1. Aurivillius-phase strontium bismuth tantalum oxide (space group #36), iridium substituting for tantalum (Ir_Ta): r²SCAN with HSE06 band edges lowest stable charge -2 e